Simulation summary

[r²SCAN] trigonal SrGa2Si2 in P-3m1, (11-20) facet, 8.4 Å film: IP = 3.34 eV
[PBEsol] monoclinic Ge2Si3 in C2/c, (001) facet, 15.5 Å film, hydrogen-capped: IP = 4.61 eV
[vdW-DF-C09] rhombohedral Bi2PoSe2 in R3m, two-dimensional structure, 3 layers (remark: doubtful): IP = 6.09 eV
[PBEsol] tetragonal InAl2As2Sb in I-4m2, (100) facet, 8.5 Å film: IP = 4.93 eV
[rev-vdW-DF2] rhombohedral AlP3 in R-3m, (10-11) facet, 10.2 Å film: IP = 4.85 eV
[HSE06] CsCl-type cesium hydride, (110) facet, 15.8 Å film: IP = 3.44 eV
[WC] Cd2ZnTe3 in Cc, (010) surface, 6.7 Å film: IP = 5.33 eV
[HISS+SOC] CsZnInP2 in C2/m, (010) surface, 8.3 Å film: IP = 4.22 eV
[r²SCAN+D3(BJ)] monoclinic BaGaTaO5 in C2/c, (010) facet, 9.4 Å film: IP = 5.28 eV
[PBEsol] tetragonal Cu2AlBS4 in I-4, (100) facet, 10.1 Å film: IP = 5.68 eV
[vdW-DF2] orthorhombic SnSiGe2 in Pmc2_1, (010) facet, 14.2 Å film, hydrogen-capped: IP = 4.48 eV
[HSE06] Ba2Se3 in Cmc21, (010) surface, 13.2 Å film: IP = 4.67 eV
[r²SCAN] tetragonal SrZnCl4 in I4_1/a, (001) facet, 3.6 Å film: IP = 7.82 eV
[BEEF-vdW] orthorhombic CdHg4S2Se3 in Imm2, (100) facet, 4.3 Å film: IP = 5.73 eV
[HSE06] double perovskite MgLa2IrO6, (010) facet, 8.4 Å film: IP = 5.29 eV
[r²SCAN] rhombohedral CdGaSbTe in R3m, (11-20) facet, 6.6 Å film: IP = 5.18 eV